First-principles data

Formula, Symmetry, System, Theory, Result
ordered Ba₀.₂₅Sr₀.₇₅PtTe, "C2/m, #12", -, HISS, calculated Eg 0.00 eV
MgHg2Be2Te5, I-4m2, -, GGA-PBEsol, CBM effective mass 0.09 m₀
N₅RuZr₅, "C2/m, #12", uniaxially strained by +1.5% along [100], GGA-PBEsol, volume 12.5 Å^3/atom
Ga₄Y, "P2₁/m, #11", -, DFT-LDA, calculated Eg 0.00 eV